{"compound": "hexagonal YCuO2 (10-10) deposited on orthorhombic Au2O3 (100)", "method": "r2SCAN+rVV10 with HSE06 band edges", "valence-band edge of YCuO2 above that of Au2O3 [eV]": 0.70, "conduction-band edge of YCuO2 above that of Au2O3 [eV]": 2.13}
{"compound": "hexagonal Ti (10-10)/monoclinic Ga2O3 (100)", "method": "r2SCAN+rVV10", "minimum interfacial distance [angstrom]": 1.98, "dipole-induced potential shift at the interface [eV]": -0.26}
{"compound": "In in place of Al or Ga at the interface of Al0.25Ga0.75N on GaN(0001)", "system": "0.71×10¹⁴ per cm²", "method": "DFT-r2SCAN", "impurity segregation energy (interface minus bulk GaN) [eV]": -0.06, "impurity segregation energy (interface minus bulk Al0.25Ga0.75N) [eV]": 0.02, "shift in band alignment of Al0.25Ga0.75N with respect to GaN [eV]": -0.03}
{"compound": "tetragonal AgAlSe2 (110)/chalcopyrite MgGeP2 (110)", "method": "r2SCAN+rVV10", "ideal work of separation [J/m²]": 1.45, "minimum distance across the interface [angstrom]": 2.32, "dipole-induced energy shift at the interface [eV]": 0.23}
{"compound": "Pnma MoO3(100) on P-421m BaS3(100)", "method": "r2SCAN+rVV10", "work of separation W_sep [J/m²]": 0.35, "minimum interfacial distance [angstrom]": 2.65, "dipole-induced potential shift at the interface [eV]": 0.89}
{"compound": "cubic AlP (100) deposited on tetragonal ZnSnP2 (100), coincidence cell 3", "method": "r2SCAN+rVV10 with HSE06 band edges", "remark": "not checked against measurements", "valence-band edge of AlP above that of ZnSnP2 [eV]": -0.80, "conduction-band edge of AlP above that of ZnSnP2 [eV]": -0.25}
{"compound": "tin sitting on gallium or indium sites where the In0.25Ga0.75As layer meets the underlying GaAs(001)", "system": "sheet concentration of 1.56×10¹⁴ atoms/cm²", "method": "DFT-HSE06", "energy change on moving the impurity from the main interface site to the Ga site in the bulk of GaAs [eV]": 0.07, "energy to move the dopant from the main interface site to the Ga site in the third atomic layer of GaAs [eV]": 0.00, "site energy when replacing gallium in the second atomic layer of In0.25Ga0.75As, with the main interface site taken as zero [eV]": 0.00, "energy change on moving the impurity from the main interface site to the Ga site in the bulk of In0.25Ga0.75As [eV]": -0.06}
{"compound": "fluorite CaF2 (110) deposited on orthorhombic InGaN2 (100) [wurtzite (11-20)]", "method": "r2SCAN+rVV10 with HSE06 band edges", "valence-band edge of CaF2 above that of InGaN2 [eV]": -4.56, "conduction-band edge of CaF2 above that of InGaN2 [eV]": 3.34}
{"compound": "RhIn/CdS (10-10) interface", "method": "r2SCAN with HSE06 band edges", "remark": "this method failed its lab check", "n-type SBH [eV]": 0.26, "p-type SBH [eV]": 1.90}
{"compound": "film of crystalline Pd on ZrO2, with 7 O/nm² at the interface", "method": "DFT-r2SCAN", "remark": "a learned potential made the glass; this method failed its lab check", "effective gate work function φm,eff [eV]": 5.972}
{"compound": "hexagonal MoS2 (0001)/post-perovskite CaPtO3 (010)", "method": "r2SCAN+rVV10", "work of separation W_sep [J/m²]": 0.71, "minimum interfacial distance [angstrom]": 2.82, "dipole-induced potential shift at the interface [eV]": 2.81}
{"compound": "I4/mmm Sr4P2O(001) on Fd-3m Ge(111)", "method": "r2SCAN+rVV10 with HSE06 band edges", "valence-band edge of Sr4P2O above that of Ge [eV]": -1.30, "conduction-band edge of Sr4P2O above that of Ge [eV]": -0.07}
{"compound": "cubic GaP (100) deposited on tetragonal ZnGeAs2 (100), coincidence cell 3", "method": "DFT-HSE06", "remark": "not checked against measurements", "valence-band edge of GaP above that of ZnGeAs2 [eV]": -0.56, "conduction-band edge of GaP above that of ZnGeAs2 [eV]": 0.61}
{"compound": "monolayer WSe2/Al2Hf2O7 interface", "method": "DFT-r2SCAN", "remark": "a learned potential made the glass; this method failed its lab check", "insulator mass density ρ [g/cc]": 6.537, "ε∞ of the gate dielectric": 3.517}
{"compound": "orthorhombic MoO3 (100) deposited on cubic GaSb (110)", "method": "r2SCAN+rVV10 with HSE06 band edges", "valence-band edge of MoO3 above that of GaSb [eV]": -2.17, "conduction-band edge of MoO3 above that of GaSb [eV]": 0.42}
{"compound": "cubic NiAl (110)/hexagonal MoS2 (0001) stack", "method": "r2SCAN+rVV10 with HSE06 band edges", "remark": "this method failed a lab check: a barrier's change between two metals on one substrate", "n-type SBH [eV]": 0.63, "p-type SBH [eV]": 0.82}